{"formula": "wz-GaN:Mg,Sn with 4.17% Mg and 4.17% Sn as percentages of all cation sites", "case": "unstressed, disorder represented by a single Ga44Mg2Sn2N48 quasirandom cell", "xc": "HSE", "remark": "the same calculation in r2SCAN+rVV10 missed its lab check", "ε∞ (E ⊥ c)": 5.12, "out-of-plane optical dielectric constant (parallel to c)": 5.26}
{"formula": "lutetium-doped wurtzite Al0.67Sc0.33N (2.08% of cation sites)", "case": "unstressed, disorder represented by a single Al31Sc16LuN48 quasirandom cell", "xc": "HSE", "remark": "the same calculation in r2SCAN+rVV10 missed its lab check", "ε∞ (E ⊥ c)": 4.78, "out-of-plane optical dielectric constant (parallel to c)": 4.99}
{"formula": "wz-AlN:Zn,Ti with 25% Zn and 25% Ti as percentages of all cation sites", "case": "unstressed, disorder represented by a single Al24Zn12Ti12N48 quasirandom cell", "xc": "HSE", "remark": "the same calculation in r2SCAN+rVV10 missed its lab check", "ε∞ (E ⊥ c)": 5.36, "out-of-plane optical dielectric constant (parallel to c)": 5.58}
{"formula": "wz-GaN:Sr,Si with 8.33% Sr and 8.33% Si as percentages of all cation sites", "case": "unstressed, disorder represented by a single Ga40Sr4Si4N48 quasirandom cell", "xc": "r2SCAN+rVV10", "remark": "this method missed its lab check", "ε∞ (E ⊥ c)": 5.52, "out-of-plane optical dielectric constant (parallel to c)": 5.68}
{"formula": "lutetium-doped wurtzite AlN (33.3% of cation sites)", "case": "(0001) film, biaxial strain ε = 0%, one quasi-random cation arrangement in an Al32Lu16N48 cell", "xc": "r2SCAN+rVV10", "remark": "this method missed its lab check", "ε∞ (E ⊥ c)": 5.02, "out-of-plane optical dielectric constant (parallel to c)": 5.19}
{"formula": "scandium-doped wurtzite GaN (37.5% of cation sites)", "case": "unstressed, disorder represented by a single Ga30Sc18N48 quasirandom cell", "xc": "GGA-PBEsol", "remark": "the same calculation in r2SCAN+rVV10 missed its lab check", "ε∞ (E ⊥ c)": 6.28, "out-of-plane optical dielectric constant (parallel to c)": 6.52}
{"formula": "wurtzite Zn0.67Mg0.33O with Ce on 4.17% of the cation sites and compensating vacancies on 4.17% of the cation sites", "case": "stress-free, one quasi-random Zn28Mg16Ce2O48 cell", "xc": "r2SCAN+rVV10", "remark": "this method missed its lab check", "ε∞ (E ⊥ c)": 3.72, "out-of-plane optical dielectric constant (parallel to c)": 3.82}
{"formula": "scandium-doped wurtzite AlN (25% of cation sites)", "case": "(0001) film, biaxial strain ε = -1%, one quasi-random cation arrangement in an Al36Sc12N48 cell", "xc": "DFT-LDA", "remark": "the same calculation in r2SCAN+rVV10 missed its lab check", "ε∞ (E ⊥ c)": 5.13, "out-of-plane optical dielectric constant (parallel to c)": 5.38}
{"formula": "gadolinium-doped wurtzite Al0.67Sc0.33N (12.5% of cation sites)", "case": "unstressed, disorder represented by a single Al26Sc16Gd6N48 quasirandom cell", "xc": "HSE", "remark": "the same calculation in r2SCAN+rVV10 missed its lab check", "ε∞ (E ⊥ c)": 5.08, "out-of-plane optical dielectric constant (parallel to c)": 5.28}
{"formula": "wurtzite GaN with Be on 8.33% of the cation sites and O on 8.33% of the anion sites", "case": "stress-free, one quasi-random Ga44Be4N44O4 cell", "xc": "DFT-LDA", "remark": "the same calculation in r2SCAN+rVV10 missed its lab check", "ε∞ (E ⊥ c)": 5.46, "out-of-plane optical dielectric constant (parallel to c)": 5.62}
{"formula": "wz-AlN:Mg,Si with 8.33% Mg and 8.33% Si as percentages of all cation sites", "case": "unstressed, disorder represented by a single Al40Mg4Si4N48 quasirandom cell", "xc": "HSE", "remark": "the same calculation in r2SCAN+rVV10 missed its lab check", "ε∞ (E ⊥ c)": 4.15, "out-of-plane optical dielectric constant (parallel to c)": 4.33}
{"formula": "wurtzite Ga0.75Sc0.25N with Al on 50% of the cation sites", "case": "stress-free, one quasi-random Al24Sc12Ga12N48 cell", "xc": "r2SCAN+rVV10", "remark": "this method missed its lab check", "ε∞ (E ⊥ c)": 5.07, "out-of-plane optical dielectric constant (parallel to c)": 5.26}